r2SCAN (VASP) gives bismuth substituting for silicon at a (0001) quadruple Shockley-type stacking fault, (4,4) in Zhdanov notation, in silicon carbide (SiC) (P63mc) (4H polytype, Zhdanov numbers counted towards the Si face, charge +1, relative to its hexagonal site in the bulk on the polar fault's lower-energy side) (remark: not checked against measurements; uncertain by about 0.01 eV from the potential step across the fault) a relative defect energy ΔE at a hexagonal (h) site 0.9 Å from the fault mid-plane towards the anion-polar face of 0.126 eV, a site energy at 1.6 Å from the fault center toward the cation face (cubic stacking) of 0.200 eV, a site energy at 3.5 Å from the fault center toward the anion face (cubic stacking) of 0.145 eV, a site energy at 4.1 Å from the fault center toward the cation face (cubic stacking) of 0.195 eV and a site energy at 13.5 Å from the fault center toward the anion face (cubic stacking) of 0.085 eV.